DFT results

hydroxylated wz-ZnO(0001) slab with a bridging OH surface density of 5.6 nm⁻², reaction Ru(tmm)(CO)3 → Ru(tmm)(CO)2* + CO (Ru(tmm)(CO)3 = tricarbonyl(trimethylenemethane)ruthenium) at a full inhibitor layer of (dimethylamino)trimethylsilane (bound by SiMe3(NMe2) + H* → SiC3H9* + C2H7N; 2.8 per nm²), less one molecule per cell,, 1.44 nm² cell, gas at 10 Pa by transition-state theory on HSE06-D3(BJ)//r²SCAN+rVV10 (remark: not checked against measurements; from a constrained structure, not a true saddle; the polar slab has an unscreened field; with estimated vibrations) => log10 of the net rate per site in s⁻¹, ignoring competing reactions (150 °C) -13.6, log10 of the net rate per site in s⁻¹, ignoring competing reactions (250 °C) -11.3, log10 of the net rate per site in s⁻¹, ignoring competing reactions (350 °C) -9.6
amorphous HfO2 with 6.7 OH per nm², reaction O-H* + Hf(NMe2)4 → O-Hf(NMe2)3* + HNMe2 (Hf(NMe2)4 = tetrakis(dimethylamido)hafnium) at a full inhibitor layer of p-toluidine (bound by toluidine + OH* → C7H8N* + H2O; 4.2 per nm²), 1.19 nm² cell, gas at 10 Pa by transition-state theory on optB88-vdW//r²SCAN+rVV10 (remark: not checked against measurements; from a constrained structure, not a true saddle; one patch of a glass that a learned potential made; with estimated vibrations) => log10 of the rate constant of the reaction from the adsorbed state in s⁻¹ (250 °C) -47.9
bare iridium(111), reaction MoO2Cl2 → MoO2Cl* + Cl* at a full inhibitor layer of (dimethylamino)trimethylsilane (bound by SiMe3(NMe2) → SiC5H14N* + ½ H2; 1.9 per nm²), 1.59 nm² cell, gas at 10 Pa by transition-state theory on rev-vdW-DF2//r²SCAN+rVV10 (remark: not checked against measurements; from a constrained structure, not a true saddle; the inhibitors move aside, over an unknown barrier; the top may be a constrained point on the way into the layer; with estimated vibrations) => Arrhenius activation energy of the reaction from the adsorbed state (400 °C) 0.66 eV, log10 of the rate constant of the reaction from the adsorbed state in s⁻¹ (400 °C) 8.7, log10 of the reverse rate constant in s⁻¹ (400 °C) 4.8, log10 of the forward rate per site in s⁻¹, ignoring the reverse reaction (400 °C) -1.2
NH₂/NH-terminated amorphous Si₃N₄ (4.3 NH₂/nm², 4.3 NH/nm²), reaction [C7H5O2]* + Hf(NMe2)4 → NMe2* + [C7H5O2]Hf(NMe2)3 (Hf(NMe2)4 = tetrakis(dimethylamido)hafnium) at a full inhibitor layer of benzoic acid (bound by PhCOOH + NH2* → C7H5O2* + NH3; 4.3 per nm²), less one molecule per cell,, 1.16 nm² cell, gas at 10 Pa by transition-state theory on HSE06-D3(BJ)//r²SCAN+rVV10 (remark: not checked against measurements; from a constrained structure, not a true saddle; its edge-sharing tetrahedra may be unusually reactive; one patch of a glass that a learned potential made; the final products' energy is unknown; the slab has a lower form; with estimated vibrations) => log10 of the net rate per site in s⁻¹, ignoring competing reactions (150 °C) -54.0, log10 of the net rate per site in s⁻¹, ignoring competing reactions (250 °C) -45.0, log10 of the net rate per site in s⁻¹, ignoring competing reactions (350 °C) -38.8
bare copper(100), reaction Hf(NMe2)4 → C8H23HfN4* + H* (by C-H scission; Hf(NMe2)4 = tetrakis(dimethylamido)hafnium) at a full inhibitor layer of butanethiol (bound by BuSH → C4H9S* + ½ H2; 5.9 per nm²), less one molecule per cell,, 1.01 nm² cell by r²SCAN+rVV10 (remark: not checked against measurements; a higher saddle may lie on the way; the reference layer relaxed to a lower form) => transition-state energy (relative to the separated reactants) 2.41 eV, activation barrier (from the adsorbed state) 3.09 eV
bare tungsten(110), reaction Mo(NtBu)2(NMe2)2 → Mo(NtBu)(NMe2)2* + NtBu* (Mo(NtBu)2(NMe2)2 = bis(tert-butylimido)bis(dimethylamido)molybdenum) at a full inhibitor layer of butanethiol (bound by BuSH → C4H9S* + ½ H2; 6.1 per nm²), 1.48 nm² cell, gas at 10 Pa by transition-state theory on rev-vdW-DF2//r²SCAN+rVV10 (remark: not checked against measurements; a surface atom is drawn up, over an unknown barrier; from a constrained structure, not a true saddle; the top may be a constrained point on the way into the layer; with estimated vibrations) => log10 of the rate constant of the reaction from the adsorbed state in s⁻¹ (250 °C) -79.9
bare TiN(100), reaction Co(CO)3(NO) → Co(CO)2(NO)* + CO*, 1.16 nm² cell by rev-vdW-DF2//r²SCAN+rVV10 (remark: not checked against measurements; a structure isn't fully relaxed) => reaction energy (from the separated reactants to the adsorbed products, with the surface annealed) -1.87 eV
methyl-functionalized amorphous SiO₂ (model of SiOCH) with 2.8 Si-CH₃/nm² and 1.4 OH/nm², dicarbonyl(cyclopentadienyl)cobalt adsorbed on a full inhibitor layer of acetic acid (bound by AcOH + OH* → C2H3O2* + H2O; 0.7 per nm²), 1.45 nm² cell, gas at 10 Pa by transition-state theory on HSE06-D3(BJ)//r²SCAN+rVV10 (remark: not checked against measurements; one patch of a glass that a learned potential made; the slab may have a lower form; with estimated vibrations) => log10 of the equilibrium fractional coverage by the intact molecule, ignoring reactions (250 °C) -6.7